Calculated properties

At the r2SCAN meta-GGA level, the Be₃Pd₂Rh (101̄3) surface (space group #164) shows a surface energy per unit area of 2.35 J/m^2.
According to r2SCAN meta-GGA, the La₂PbTe₄ (100) surface (space group #122) (remark: perhaps lowered by a distortion) has a surface energy per unit area of 0.46 J/m^2.
At the r2SCAN+rVV10 level, the Sc₃BiS₆ (013) surface (space group #43) shows a surface energy per unit area of 0.65 J/m^2.
At the r2SCAN meta-GGA level, the A15 AlMo₃ (210) surface shows a surface energy per unit area of 3.03 J/m^2.
According to r2SCAN meta-GGA, the Ga₂Ag₃Ca (021) surface (space group #65) has a surface energy per unit area of 0.99 J/m^2.
According to r2SCAN meta-GGA, the Ti₂Si₃ (111) surface (space group #69) has a surface energy per unit area of 1.47 J/m^2.
According to r2SCAN+rVV10, the double perovskite TiMgLa₂O₆ (112) surface (remark: perhaps lowered by a distortion) has a surface energy per unit area of 1.43 J/m^2.
At the r2SCAN meta-GGA level, the (021) surface of ScAg3 (space group Pmmn) shows a surface energy per unit area of 1.12 J/m^2.
According to r2SCAN meta-GGA, the V₃Ti₄ (113̄) surface (space group #11) has a surface energy per unit area of 2.06 J/m^2.
At the r2SCAN meta-GGA level, the (10-10) surface of GaAlN2 (space group P3m1) shows a surface energy per unit area of 2.12 J/m^2.
At the r2SCAN meta-GGA level, the Mo₃Nb₄Ti (104) surface (space group #123) shows a surface energy per unit area of 2.45 J/m^2.
According to r2SCAN+rVV10, the MoLaO₄ (131̄) surface (space group #15) has a surface energy per unit area of 1.16 J/m^2.
According to r2SCAN+rVV10, the (001) surface of Sb3AsTe6 (space group P21/m) has a surface energy per unit area of 0.23 J/m^2.
According to r2SCAN meta-GGA, the (103) surface of Mg5Se4S (space group Immm) has a surface energy per unit area of 0.51 J/m^2.
At the r2SCAN meta-GGA level, the Fe₁₃Ge₂ (111̄) surface (space group #12) shows a surface energy per unit area of 2.32 J/m^2.
At the r2SCAN meta-GGA level, the AuSi (010) surface (space group #63) shows a surface energy per unit area of 0.95 J/m^2.
At the r2SCAN+rVV10 level, the AlHg₂CuTe₄ (110) surface (space group #82) shows a surface energy per unit area of 0.53 J/m^2.
At the r2SCAN+rVV10 level, the ScBi₃Se₆ (123̄2) surface (space group #148) shows a surface energy per unit area of 0.45 J/m^2.
At the r2SCAN meta-GGA level, the (001) surface of Cu2CdGeTe4 (space group I-42m) shows a surface energy per unit area of 0.32 J/m^2.
According to r2SCAN meta-GGA, the Nb₂HfC₂ (010) surface (space group #71) has a surface energy per unit area of 2.18 J/m^2.
At the r2SCAN meta-GGA level, the (130) surface of SrCuScS3 (space group Cmcm) shows a surface energy per unit area of 0.53 J/m^2.
At the r2SCAN+rVV10 level, the Zn₂CaSb₂ (0001) surface (space group #164) shows a surface energy per unit area of 0.48 J/m^2.
According to r2SCAN meta-GGA, the CaLi₂SiS₄ (110) surface (space group #121) has a surface energy per unit area of 0.52 J/m^2.
According to r2SCAN meta-GGA, the Ag₂Ba (101̄2) surface (space group #74) has a surface energy per unit area of 0.64 J/m^2.